We ran DFT-r2SCAN on an O atom (bonded to 3 In and 1 Ga; 2.93 Å from the defect) at an O vacancy with one H 2.9 Å away (charge -1; as H on metal; the missing O was bonded to 1 In, 1 Ga and 2 Zn; the metals nearest to the vacant site are Ga at 1.7 Å, In at 1.9 Å, Zn at 2.2 Å, Zn at 2.3 Å and In at 3.6 Å) in In-Ga-Zn oxide (amorphous, 3:2:1 metal atomic ratio) (remark: not checked against measurements; a learned potential made the glass; it may ionize in a larger cell; metals trap two of the electrons, and in HSE06 such forms are almost never as stable as charge +1; without the cell's charged background, about 0.2 eV higher per unit of positive charge; with the core hole its sign may differ) and found that its initial-state chemical shift of the O 1s binding energy from its mean in the defect-free film is 0.56 eV and its ΔE$_B$(O 1s, initial state) with respect to the same site in the defect-free cell is 0.05 eV. We ran DFT-r2SCAN on an O atom (neighbours Zn at 2.07 Å (which has 4 O), In at 2.11 Å (4 O), In at 2.12 Å (4 O), Zn at 2.23 Å (4 O); 2.32 Å from the defect) at an O vacancy (charge +2; the missing O was bonded to 3 In and 1 Zn; nearest metals In at 2.3 Å, In at 2.4 Å, In at 2.7 Å, Zn at 2.8 Å and Zn at 3.2 Å) in amorphous In-Zn-O with In:Zn = 1:5 (remark: not checked against measurements; a learned potential made the glass; without the cell's charged background, about 0.2 eV higher per unit of positive charge; with the core hole its sign may differ) and found that its initial-state chemical shift of the O 1s binding energy from its mean in the defect-free film is 0.81 eV and its ΔE$_B$(O 1s, initial state) with respect to the same site in the defect-free cell is 0.79 eV.